With r2SCAN+rVV10, we obtain for the band of the N-H stretch of NH bonded to Mo and N (mixed with the antisymmetric N-H stretch of hydrogen-bonded NH2 bonded to N; one mode per cell) at the reacting site after the step N-MoF5* + N2H4 → N-MoF4(NHNH2)* + HF (earlier: MoF6 binds at N-H and loses F as HF; one surface proton had also moved) on β-Si3N4(0001) with 6.0 NH2 and 6.0 NH per nm² (1.5 nm² cell) (remark: not checked against measurements; the product may have lower forms) an infrared intensity per cell for polarization perpendicular to the surface of 2.9 km/mol.
With rev-vdW-DF2, we obtain for the band of the antisymmetric Si-H stretch of SiH2 bonded to two Si (one mode per cell) at the reacting site after the step Si2H6(g) → Si2H5* + H* (at an adatom and the nearest rest atom (bare Si and bare Si)) on clean Si(111)-2×2 with adatoms (1.5 nm² surface cell) (remark: not checked against measurements; the product may have lower forms) an infrared intensity per cell for polarization perpendicular to the surface of 0.8 km/mol.
Calculations on the band of the antisymmetric N-H stretch of NH2 bonded to Hf and Si (one mode per cell) at the reacting site after the step N-H* + HfCl4 → N-HfCl3* + HCl on NH2-functionalized (101) face of α-cristobalite SiO2 (4.9 groups/nm²) (1.6 nm² surface cell) with DFT-PBEsol (remark: not checked against measurements; one of several forms of this termination; the product may have lower forms; rough, from few k-points) yield an infrared band strength per cell, summed over the two in-plane axes of 42 km/mol.
With DFT-PBEsol, we obtain for the band of the umbrella of SiH3 bonded to Si (one mode per cell) at the reacting site after the step Si2H6(g) → Si2H5* + H* (at the two atoms of one dimer (bare Si and bare Si)) on clean Si0.25Ge0.75(001)-2×1 (2.5 nm² surface cell) (remark: not checked against measurements; the product may have lower forms) an infrared intensity per cell for polarization perpendicular to the surface of 13 km/mol.
Calculations on the band of the O-H stretch of OH bonded to two Al (the higher in wavenumber of 2 such; 2 modes per cell) at the reacting site before the step O-H* + SiH2Cl2 → O-SiH2Cl* + HCl on hydroxylated α-Al2O3(0001) surface with 15.3 bridging OH groups per nm² (1.4 nm² surface cell) with DFT-PBEsol (remark: not checked against measurements; rough, from few k-points) yield an infrared band strength per cell, summed over the two in-plane axes of 10 km/mol.
Calculations on the band of the antisymmetric Si-Cl stretch of Cl bonded to Si (one mode per cell) at the reacting site after the step SiH2Cl2(g) → SiHCl2* + H* (at the two atoms of one dimer (bare Si and bare Si)) on clean Si0.75Ge0.25(001)-2×1 (2.4 nm² surface cell) with DFT-PBEsol (remark: not checked against measurements; the product may have lower forms; rough, from few k-points) yield an infrared band strength per cell, summed over the two in-plane axes of 110 km/mol.
Calculations on the band of the C-H stretch of CH3 bonded to N (the lower in wavenumber of 2 such; 2 modes per cell) at the reacting site after the step Ge-H* + SiMe3(NMe2) → Ge-NMe2* + SiHMe3 on H-passivated Ge(100)-2×1 surface made up of H–Ge–Ge–H dimers (1.3 nm² surface cell) with rev-vdW-DF2 (remark: not checked against measurements; the product may have lower forms) yield an infrared intensity per cell for polarization perpendicular to the surface of 12 km/mol.
Calculations on the band of the Ti-F stretch of F bonded to Ti (6 modes per cell) on fluorinated anatase TiO2(001), with 4.7 terminal F per nm² (1.3 nm² surface cell) with rev-vdW-DF2 (remark: not checked against measurements; the real surface's full reconstruction is left out) yield an infrared intensity per cell for polarization perpendicular to the surface of 190 km/mol.
Calculations on the band of the symmetric Mo-O stretch of O bonded to Mo and Zn (mixed with the skeletal bend at Zn bonded to four O; one mode per cell) at the reacting site after the step O-H* + MoO2Cl2 → O-MoO2Cl* + HCl on hydroxylated wurtzite ZnO(0001), with 5.6 bridging OH per nm² (1.1 nm² cell) with rev-vdW-DF2 (remark: not checked against measurements; the slab has an unscreened polarization field; the product may have lower forms) yield an infrared intensity per cell for polarization perpendicular to the surface of 44 km/mol.
With r2SCAN+rVV10, we obtain for the band of the bend of OH bonded to two Hf (the 3rd highest in wavenumber of 3 such; 3 modes per cell) at the reacting site before the step O-H* + HfCl4 → O-HfCl3* + HCl on hydroxylated (001) face of monoclinic-phase HfO2 with bridge-bonded OH at an areal density of 7.6 nm⁻² (1.1 nm² surface cell) (remark: not checked against measurements; less sure, as it couples to atoms that were held) an infrared intensity per cell for polarization perpendicular to the surface of 65 km/mol.